Simulation summary

HSE06+D3(BJ) run on PtBr2I2 (C2/m, no. 12), Te_Br, 1 out of 10 finished: computed width of the largest electronic gap close to EF = 0.373 eV, computed occupied-unoccupied gap = 0.373 eV, net μ_spin per cell = 1 μB, largest local magnetic moment (spin contribution) = 0.484 μB
hybrid DFT (HSE06) run on Sc2IrO6 (P42/mnm, no. 136) (remark: doubtful: it includes the strain energy of another functional's geometry) finished: ΔHf = -2.17 eV/atom